Calculated properties

wurtzite AlN (P6₃mc, #186) by SCAN => energy of formation -1.71 eV per atom [expt.: formation enthalpy = -76.1 kcal/mol (298 K, dissociation pressure)]
ordered InP₀.₅Sb₀.₅ (R3m, #160) by DFT (r2SCAN) (remark: doubtful) => density of states within about 0.2 eV of the Fermi level 0.022 states/eV per atom